Formula & Space group & Case & Theory & IP [eV] & experiment \\
\hline
BaHCl & - & (100) film, about 9 Å thick, with Sr for the outermost Ba & LAK & 5.91 & - \\
hexagonal GaTe & - & 2D form, 2 layers & GGA-PBE & 4.72 & GaTe (C2/m): ionisation energy 4.95 eV \\
SnO2 & - & thin film exposing the (110) face, about 7 Å thick & TPSS & 6.81 & - \\
Ga2AlNP2(100) surface & Imm2 & 7.2 Å film & HSE06@PBE & 5.58 & - \\